First-principles data

crystal, system, method, remark, energy relative to the bulk rutile (P42/mnm) phase and free HF and H2O at 0 K [meV per cation], "E_bulk(parent crystal) − E_bulk(rutile, P42/mnm) [meV per cation]"
a free-standing (100) film of 6 cation layers cut from brookite (Pbca) TiO2, "indexed on a 9.2 × 5.4 × 5.1 Å cell, with 1 × (O replaced by 2 F) on each face per 28 Å² cell", one-shot HSE06 on r2SCAN+rVV10 orbitals and geometries, not checked against measurements; these methods wrongly put other TiO2 phases below rutile, -21.1, -42.7